[DFT-HSE06] LaC₆N₉(010) surface (Cmcm), top layer N, then 2 C, from the bulk band edges: electron affinity = 2.71 eV
[DFT-HSE06] B-Nb2O5 (C2/c), W on Nb's site (remark: further charges may be stable): emission width at 300 K (hole capture at charge 0) = 0.62 eV
[r2SCAN with HSE06 band edges] inverse spinel Ga₂MgO₄ (Imma), Mg-site Al, under the most favorable growth conditions for the defect: formation energy with Fermi level in mid gap = -1.48 eV
[DFT-r2SCAN] Ni₁.₅W₀.₅B (I4/mcm), random-alloy phase: volume = 9.6 Å³/atom
[r2SCAN on a learned potential's paths] HfBaSi₃O₉ (P6̄c2), Vac_Ba migration, ion charge: 2, path: the easiest that leads in all three directions: migration barrier in all three directions = 2.97 eV
[r2SCAN+rVV10 with HSE06 band edges] orthorhombic SiP2 (Pbam), Ge on P's site, site 4h at 0.11 0.61 0.5 (remark: further charges may be stable): transition level above valence band (0/-1) = 0.90 eV, transition level below conduction band (0/-1) = 0.97 eV
[DFT-r2SCAN] cubic diamond (C), S on a lattice site neighboring Ge on a lattice site: binding energy (positive if they attract) (Ge_C(0) + S_C(+2) → Ge_C–S_C(+2)) = -0.77 eV, binding energy (positive if they attract) (Ge_C(0) + S_C(+1) → Ge_C–S_C(+1)) = -0.63 eV, binding energy (positive if they attract) (Ge_C(0) + S_C(0) → Ge_C–S_C(0)) = -0.26 eV, binding energy (positive if they attract) (Ge_C(0) + S_C(-1) → Ge_C–S_C(-1)) = -0.14 eV
[r2SCAN with HSE06 band edges] Sr₂BaF₆ (I4/mmm), F vacancy defect, 4d site at (0, 0.5, 0.25) (remark: further charges may be stable): transition level above valence band (+1/0) = 7.04 eV, transition level below conduction band (+1/0) = 1.62 eV, transition level above valence band (0/-1) = 8.38 eV, transition level below conduction band (0/-1) = 0.28 eV